Calculated properties

6-atom Pd cluster on the Cu(111) surface, non-reacted adsorption configuration by r2SCAN+rVV10 (remark: this method missed its lab check; a larger cell may hold a lower, longer shape) => energy of the heaped or upright form less the flat-lying form 0.94 eV
7 at.% F-doped silica glass (SiOF) modeled as Si36F8O68, one Cl2 molecule, bottleneck geometry for a single cell: centre to nearest atom of the empty glass 2.36 Å, ring composition 9 Si and 9 O, shortest guest–glass separation Cl···O 2.72 Å by r2SCAN on r2SCAN+rVV10 geometries (remark: not checked against measurements; the glass is a bond-switching model) => permeation activation energy EP (maximum along the most favorable pathway through the glass, measured from the free gas) 1.38 eV, migration energy Em (deepest site to the peak of the lowest-barrier path across the glass) 1.43 eV